SCAN+rVV10 gives Hg$_{3}$SSe$_{2}$ (Cc) a computed bandgap energy of 0.00 eV. DFT-HSE06 gives the (10$\bar{1}$1) Pd$_{2}$Sn$_{4}$Sb surface (R$\bar{3}$m) (d$_{slab}$ = 7.7 Å) (remark: doubtful: it includes the strain energy of another functional's geometry) a surface energy γ of 0.49 J/m². DFT-r2SCAN gives FeRh$_{2}$Ge (I4/mmm) a cell volume per atom of 13.5 Å^3/atom. HSE06+D3(BJ) gives a freestanding sheet of TiNbSe (P4/nmm) (thickness 1 layer) (remark: doubtful: it includes the strain energy of another functional's geometry) a heat of formation of -0.72 eV per atom. DFT-r2SCAN predicts that the (100) Sr$_{2}$Ag$_{2}$In surface (C2/c) (d$_{slab}$ = 20.5 Å) has a surface energy γ of 0.60 J/m². vdW-DF2 gives the (110) surface of Fr2RbLuF6 (Fm-3m) (10.2 Å film) an electron affinity of 2.72 eV. DFT-HSE06 gives the (110) HgGeSe surface (Pmn2$_{1}$) (d$_{slab}$ = 13.3 Å) a computed smallest direct gap of 1.062 eV. DFT-PBEsol predicts that a neutral N vacancy (site 3 of 6) in Ga2AlN3 (Pm) (24-atom cell, from the pure elements) has an energy of formation of 3.77 eV. DFT-HSE06 gives substitutional sodium on the germanium site (site 1 of 2) in Pt$_{2}$Ge (P31m) (1 out of 9) a density of states within about 0.4 eV of the Fermi energy of 0.270 states/eV per atom. DFT-r2SCAN gives the (100) BaPt$_{4}$Si$_{4}$ surface (I4/m) (d$_{slab}$ = 8.4 Å) a density of states within about 0.2 eV of the Fermi energy of 0.307 states/eV per atom. DFT-HSE06 predicts that the (010) Ca$_{2}$PbSnO$_{6}$ surface (P2$_{1}$/c) (d$_{slab}$ = 5.8 Å) has a mean distance to the closest neighbouring atom of 2.062 Å, a slab thickness d between the centres of the outermost atoms of 4.873 Å and a separation of the closest pair of atoms of 1.943 Å. DFT-PBEsol gives a (11$\bar{2}$0) surface slab of Sc$_{2}$AsSe (parent-cubic {110} orientation, thickness of about 10 Å, with replacement of the outermost scandium by samarium) a computed bandgap energy of 0.00 eV. DFT-r2SCAN predicts that NiCu2Al (R3m) has a heat of formation of -0.09 eV per atom. DFT-PBEsol predicts that Sr2MnTe2F2 (P-4m2) has a maximum spin magnetic moment on a single atom of 3.998 Bohr magnetons. DFT-r2SCAN predicts that the (100) La$_{3}$Co$_{2}$Si$_{2}$N$_{3}$ surface (I4/mmm) (d$_{slab}$ = 5.7 Å) has a computed bandgap energy of 0.00 eV. DFT-PBEsol predicts that substitutional lithium on the nickel site in Ru$_{2}$PtNiAl$_{4}$ (P4/mmm) (1 out of 4) has a density of states within about 0.4 eV of the Fermi energy of 0.300 states/eV per atom. PET-OMat-S (machine-learned potential) predicts that YIr$_{3}$AlB (P6$_{3}$/mmc) has an incompressibility of 198 GPa. DFT-r2SCAN predicts that a neutral silver-on-platinum antisite defect in Ba$_{4}$PtAg$_{2}$ (P$\bar{1}$) (supercell size: 35 atoms) has a density of states within about 0.4 eV of the Fermi energy of 0.632 states/eV per atom. r2SCAN+SOC gives substitutional indium on the gallium site (next to 2 As, 1 P and 1 Sb) in Ga$_{6}$PAs$_{3}$Sb$_{2}$ (C2) (1 out of 24) (remark: doubtful: it includes the strain energy of another functional's geometry) a substitution energy of 0.19 eV. DFT-HSE06 gives Ge substituting for Bi in a sheet of BiSb3S3Te3 (1 in 4) (remark: doubtful: a missing or small moment may come from starting with too little spin, or none) a computed largest spacing between adjacent energy levels near the Fermi level of 0.826 eV and a computed gap between the highest occupied and lowest unoccupied levels of 0.000 eV. PBEsol+DMFT gives RhAuIn$_{4}$ (P4/mmm) a largest local d moment surviving at long times in the paramagnet of 0.036 Bohr magnetons, a highest instantaneous on-site magnetic moment of the d electrons of 1.097 Bohr magnetons and a ratio of the quasiparticle effective mass to the band mass of 1.030. PET-MAD-S 1.6 (machine-learned potential) gives Ta$_{3}$Mo$_{8}$ (C2/m) an incompressibility of 180 GPa. PET-OMat-S (machine-learned potential) gives Mn$_{2}$AgAl$_{3}$ (P4/mmm) a heat of formation of -0.23 eV per atom. rVV10 gives substitutional chlorine on the sulfur site in Fe$_{2}$SSe (P4mm) (1 out of 8) (remark: doubtful) a density of states within about 0.4 eV of the Fermi energy of 0.763 states/eV per atom. AM05 gives a neutral Ni vacancy (3-fold site) in Ti4NbNi3Ge4 (Pm) (24-atom cell, from the pure elements) (remark: doubtful: it includes the strain energy of another functional's geometry) an energy of formation of 2.09 eV. DFT-PBEsol predicts that the (010) PbCd$_{2}$ZnSe$_{4}$ surface (Cm) (d$_{slab}$ = 4.2 Å) has an electron affinity of 3.14 eV. v2-sregTM gives substitutional arsenic on the tin site (site 2 of 4) in Au$_{5}$GaSn$_{4}$ (P1) (1 out of 12) a density of states within about 0.4 eV of the Fermi energy of 0.399 states/eV per atom. DFT-r2SCAN predicts that a neutral Co vacancy in La2Co2GeSi (P4mm) (24-atom cell, from the pure elements) (remark: doubtful) has an energy of formation of 1.04 eV. DFT-r2SCAN predicts that a neutral aluminum vacancy defect (site 1 of 3) in Ti$_{2}$Al$_{5}$ (P$\bar{1}$) (supercell size: 28 atoms) has a density of states within about 0.4 eV of the Fermi energy of 0.610 states/eV per atom. revTPSS predicts that Pb substituting for Mg in MgCu5 (F-43m) (1 in 4) has a density of states within about 0.4 eV of the Fermi energy of 0.340 states/eV per atom. DFT-r2SCAN gives the (100) surface of InAl4PSb4 (I-4) (9.6 Å film) a computed bandgap energy of 0.68 eV. AM05 predicts that substitutional niobium on the zirconium site in Zr$_{3}$O (P6$_{3}$22) (1 out of 18) (remark: doubtful: it includes the strain energy of another functional's geometry) has a substitution energy of 0.77 eV.